DFT results

Q: What does RPBE give for Mg at the Σ7 (321) symmetric tilt boundary with a [-111] tilt axis in fcc iridium (boundary loaded with 1.21 solute atoms per nm²) (remark: the same calculation in r2SCAN missed its lab check)?
A: The energy change on moving the solute from its most stable bulk Ir site to the most stable segregation site (negative if bound) is -0.20 eV.

Task: estimate the r2SCAN meta-GGA result for F diffusion along the Ir(111)/Si-terminated 3C-SiC(111) coincidence interface (4:3 lattice match, 30° rotation, strains of 1.9% and 1.9% in SiC) (remark: this method missed its lab check; an idealized interface).
Answer: ΔE_seg (reference: most stable solute site in bulk Ir, negative = segregation favored) -2.62 eV

Q: What does r2SCAN meta-GGA give for Zr migration along the Ti-terminated Ir(111)/TiN(111) coincidence interface (16:13 lattice match, 13.9° rotation, strains of 0.8% and 0.8% in TiN) (remark: this method missed its lab check; an idealized interface; metastable, as the host can rebuild around the defect)?
A: The ΔE_seg (reference: most stable solute site in bulk Ir, negative = segregation favored) is 0.02 eV.

Task: estimate the r2SCAN meta-GGA result for Th diffusion along the coincidence interface of Ir(111) with Al-terminated α-Al2O3(0001) (matched at 3:1 surface cells, rotated by 30°, Al2O3 strained by -1.1% and -1.1%) (remark: this method missed its lab check; an idealized interface; the cell's two interfaces act on each other across the thin layer).
Answer: ΔE_seg (reference: most stable solute site in bulk Ir, negative = segregation favored) -3.32 eV